When BaCuAs (space group P63/mmc, #194) is calculated with r²SCAN+rVV10, the plasma energy ħω_p is 0.93 eV, the root-mean-square Fermi velocity is 3.49 ×10⁵ m/s, the ρλ is 211 ×10⁻¹⁶ Ω m², the ħω_p,min is 0.61 eV, the Drude plasma energy (maximum over directions) is 1.05 eV and the ρλ product along the best axis is 176 ×10⁻¹⁶ Ω m².